DFT results

Mo₄C₃Si (Pmm2, orthorhombic), In substituting for Si, 1 out of 4 / HISS / density of states N(E) averaged over approximately EF ± 0.4 eV: 0.247 states/eV per atom
In3S4 (I41/amd), Fe substituting for In (4-fold site), 1 in 12 / r2SCAN+rVV10 / ΔE_sub: -0.38 eV